r²SCAN predicts that O4 Se1 Si1 Sm2 (#57) has a principal EFG component Vzz at the Si site of 2.23 ×10²¹ V/m², an electric field gradient asymmetry η at the silicon nucleus of 0.13, a principal EFG component Vzz at the Se site of 3.67 ×10²¹ V/m² and an electric field gradient asymmetry η at the selenium nucleus of 0.59.
r²SCAN gives RhAuZn2 (P4/mmm) a principal EFG component Vzz at the Rh site of 2.00 ×10²¹ V/m², an electric field gradient asymmetry η at the rhodium nucleus of 0.00, a principal EFG component Vzz at the Zn site of 3.60 ×10²¹ V/m², an electric field gradient asymmetry η at the zinc nucleus of 0.04, a magnitude of the Zn quadrupole coupling constant of 10.6 MHz and a highest nuclear quadrupole resonance frequency of zinc of 3.18 MHz.